Computed values

PdNi (R-3m), (10-10) surface, 4.7 Å film by PET-OMat-S (machine-learned potential) → surface energy 1.67 J/m2
hexagonal LiCl (P63mc), (11-20) surface, 11.8 Å film by r2SCAN+D4 (remark: doubtful: it includes the strain energy of another functional's geometry) → surface energy 0.29 J/m2
Pb2CdS2Se (P-3m1), (10-10) surface, 10.7 Å film by PW91 (remark: doubtful: it includes the strain energy of another functional's geometry) → surface energy 0.35 J/m2
tetragonal Ba2Te3 (I41md), (110) surface, 4.7 Å film by PET-OMAD-S (machine-learned potential) → surface energy 0.33 J/m2
rock-salt HfC (Fm-3m), (001) surface, 6.9 Å film by DFT-PBEsol → surface energy 2.00 J/m2 [lab value: HfC (phase not stated): mean surface energy 2.13 J/m² (1723 K, multiphase equilibrium)]
B1 MnO, (001) surface, 17.4 Å film by rigid-ion Morse (force field) (remark: not the ground state) → surface energy 0.96 J/m2
rhombohedral ordered ZnS0.25Se0.75 (R3m), (11-20) surface, 3.9 Å film by DFT-PBEsol → surface energy 0.35 J/m2
orthorhombic HfSiO4 (Cmmm), (010) surface, 6.5 Å film by DFT (LDA) (remark: doubtful: it includes the strain energy of another functional's geometry) → surface energy 1.43 J/m2
α-Ti, (0001) surface, 18.3 Å film by DFT-PBEsol → surface energy 2.17 J/m2 [lab value: Ti (P63/mmc): mean surface energy 1.7 J/m²]
rhombohedral ordered In0.5Ga0.5N (R3m), (11-20) surface, 8.5 Å film by DFT-PBE → surface energy 1.24 J/m2
orthorhombic TiSi2 (Immm), (010) surface, 8.5 Å film by DFT-PBEsol (remark: doubtful: it includes the strain energy of another functional's geometry) → surface energy 2.03 J/m2
bct In, (001) surface, 6.9 Å film by DFT-PBEsol (remark: doubtful: it includes the strain energy of another functional's geometry) → surface energy 0.52 J/m2 [lab value: In (I4/mmm): mean surface energy 0.63 J/m² (generally measured just below melting point)]
orthorhombic Zn2SiO4 (Pbam), (010) surface, 9.4 Å film by SevenNet-0 (machine-learned potential) → surface energy 0.80 J/m2
cubic Sc2ZnAl (Fm-3m), (110) surface, 9.4 Å film by LDA (VWN) (remark: doubtful: it includes the strain energy of another functional's geometry) → surface energy 1.57 J/m2
L12 Ni3Fe, (111) surface, 6.0 Å film by EAM (force field) → surface energy 1.74 J/m2
trigonal BiSbTe (P3m1), (11-20) surface, 4.4 Å film by DFT-PBEsol → surface energy 0.34 J/m2
L10 NiFe (P4/mmm), (110) surface, 7.1 Å film by PET-OMat-S (machine-learned potential) → surface energy 2.49 J/m2
InGaO3 (R-3), (0001) surface, 14.3 Å film by DFT-PBEsol (remark: doubtful: it includes the strain energy of another functional's geometry) → surface energy 1.15 J/m2
orthorhombic MgSiSb2 (Pna21), (010) surface, 4.5 Å film by DFT-PBE → surface energy 0.38 J/m2
B4 MgO, (11-20) surface, 16.5 Å film by PET-OMat-S (machine-learned potential) → surface energy 1.35 J/m2 [lab value: MgO (Fm-3m): surface energy 1.2 J/m² (experimental)]
Ru, (11-20) surface, 4.1 Å film by PET-MAD-S 1.6 (machine-learned potential) → surface energy 3.33 J/m2
Heusler TiCo2Mn (Fm-3m), (110) surface, 8.3 Å film by DFT-PBE (remark: doubtful) → surface energy 2.22 J/m2
L11 PtCu, (10-10) surface, 4.7 Å film by MEAM (force field) → surface energy 1.75 J/m2
orthorhombic CrFe2 (Fmmm), (001) surface, 11.8 Å film by DFT-PBEsol (remark: not the ground state) → surface energy 2.94 J/m2
tetragonal CoAl6 (I4/mmm), (100) surface, 5.6 Å film by EAM (force field) → surface energy 1.14 J/m2
HfTiGe2Si2 (F222), (110) surface, 8.6 Å film by DFT-PBE (remark: doubtful: it includes the strain energy of another functional's geometry) → surface energy 1.90 J/m2
hexagonal CaCuP (P63/mmc), (11-20) surface, 4.0 Å film by optB88-vdW (remark: doubtful: it includes the strain energy of another functional's geometry) → surface energy 1.30 J/m2
tetragonal InAl2As3 (I-4m2), (100) surface, 6.2 Å film by SCAN (remark: doubtful: it includes the strain energy of another functional's geometry) → surface energy 0.81 J/m2
cubic ZrPtSn (F-43m), (110) surface, 9.1 Å film by SevenNet-l3i5+D3(BJ) (machine-learned potential) → surface energy 1.69 J/m2
rhombohedral Al2S3 (R-3c), (0001) surface, 10.9 Å film by DFT-PBE (remark: doubtful: it includes the strain energy of another functional's geometry) → surface energy 0.15 J/m2
monoclinic Hf2CN (C2/m), (010) surface, 4.9 Å film by rev-vdW-DF2 (remark: doubtful: it includes the strain energy of another functional's geometry) → surface energy 3.88 J/m2
orthorhombic TiMo3N2 (Imm2), (010) surface, 6.3 Å film by DFT-PBEsol → surface energy 2.21 J/m2